Simulation summary

formula, case, theory, remark, result
"Mo(110), with half a layer of O in threefold hollows (2×1)", "surface Mo atom (bonded to O and 10 Mo, and to C of the adsorbate; 1.0 Å below the adsorbate-free surface's top heavy atom; one of 2 alike) beside reacted Mo(CO)6 (split into C5MoO5 (on Mo and O) and CO (on Mo)), coverage 0.89 per nm²", r²SCAN+rVV10, other products may be lower, Mo-O bond distance 2.07 Å; smallest bond length d(Mo–Mo) 2.61 Å; longest Mo-Mo bond distance 3.31 Å; Mo–C bond length to the adsorbate 2.01 Å
"uncovered, distorted (100) face of TaN in its cubic phase", "Mo atom (bonded to 2 O and 2 Cl, and to N of the surface) of intact adsorbed MoO2Cl2, surface coverage 0.65 nm⁻²", r²SCAN+rVV10, "the thin slab distorts; the surface is metastable, as it has a lower form", Mo-O bond distance 1.95 Å; Mo-Cl bond distance 2.58 Å; d(Mo–N_surf) 2.13 Å; perpendicular height above the outermost heavy atom of the adsorbate-free substrate 1.4 Å